Computed values

RuNiCuAl (P4mm), +1% [001] uniaxial strain by DFT-PBEsol → lattice parameter a 2.903 angstrom, lattice constant c 5.723 angstrom, theoretical density 8.616 g/cm^3, avg. NN distance rNN 2.475 angstrom, shortest Ru–neighbor distance in the first coordination shell 2.545 angstrom, maximum distance from Ru to its first-shell neighbors 2.903 angstrom